Simulation summary

PBEsol predicts that monoclinic ordered Ge0.5Si2.5N4 (Pm, monoclinic) has an orientationally averaged effective hole mass (harmonic average) of 1.070 m_e.
r²SCAN+D3(BJ) gives CuAu-ordered GaAs0.5P0.5 (P-4m2, tetragonal) (-4.5% biaxial strain in the (001) plane) an orientationally averaged effective hole mass (harmonic average) of 0.188 m_e, an E_strain of 41.76 meV/atom and a half-trace of the in-plane stress tensor (compression negative) of -7.340 GPa.